Computed values

| formula | theory | smallest cross-interface atomic separation [Å] | interface dipole (ID) [eV] |
|---|---|---|---|
| P63/mmc Mo2GaC(0001) on Cmc21 Zn2PN3(100) | r2SCAN+rVV10 | 2.19 | 0.902 |
| BaSe3(100) (P-421m) on top of B(10-11) (R-3m), lattice match 2 | r2SCAN+rVV10 | 1.98 | 0.0759 |
| TiSe(10-10) (P63/mmc) on top of Ag2SiS3(001) (P21/c) | r2SCAN+rVV10 | 2.58 | -0.691 |
| Cu(100) (Fm-3m) on top of RuAs2(101) (Pnnm) | r2SCAN+rVV10 | 2.32 | -0.102 |
| TiSi(001) (Pnma) on top of Ga2O3(100) (C2/m) | r2SCAN+rVV10 | 1.87 | -0.0621 |
| Fd-3m LaPt2(110) on F-43m ZnSe(110) | r2SCAN+rVV10 | 2.47 | -1.84 |
| TaO2(100) (P42/mnm) on top of HfO2(100) (P42/nmc) | r2SCAN+rVV10 | 1.87 | 2.70 |
| Fm-3m Pt(110) on F-43m InSb(110) | r2SCAN+rVV10 | 2.53 | 1.07 |
| Pm-3m NdZn(111) on P-3m1 Ag2BaS2(0001) | r2SCAN+rVV10 | 2.50 | -1.24 |
| Fm-3m Au(110) on R-3m RbTmS2(10-14) | r2SCAN+rVV10 | 2.43 | 2.00 |
| Cu2SnTe3(010) (Imm2) on top of LuNiSb(110) (F-43m) | r2SCAN+rVV10 | 2.59 | 0.690 |
| R-3m Pt3Te4(0001) on Pm-3m BaSnO3(100) | r2SCAN+rVV10 | 2.97 | -0.340 |
| Fm-3m Pt(111) on P63/mmc MoS2(0001) | r2SCAN+rVV10 | 2.44 | 0.761 |
| YB2(11-20) (P6/mmm) on top of GeSe(100) (Pnma) | r2SCAN+rVV10 | 2.02 | -1.15 |
| ZrS(001) (P4/nmm) on top of SrCN2(01-12) (R-3m), lattice match 2 | r2SCAN+rVV10 | 2.34 | 1.10 |
| Im-3m Ta(110) on P21/c La2Si2O7(011) | r2SCAN+rVV10 | 2.06 | 4.14 |